Computed values

r2SCAN+rVV10//rev-vdW-DF2 predicts that NbP (I4_1md) (remark: not checked against measurements) has a harmonic Gibbs free energy of formation at 200 °C from solid Nb and black phosphorus of -1.084 eV per atom, a harmonic Gibbs free energy of formation at 300 °C from solid Nb and black phosphorus of -1.076 eV per atom and a harmonic Gibbs free energy of formation at 400 °C from solid Nb and black phosphorus of -1.067 eV per atom.
RPBE//rev-vdW-DF2 predicts that RhBr3 (C2/m) (remark: not checked against measurements; has imaginary modes) has a harmonic formation free energy at 200 °C relative to solid Rh and gaseous Br2 at 1 bar of -0.077 eV per atom, a harmonic formation free energy at 300 °C relative to solid Rh and gaseous Br2 at 1 bar of -0.015 eV per atom and a harmonic formation free energy at 400 °C relative to solid Rh and gaseous Br2 at 1 bar of 0.047 eV per atom.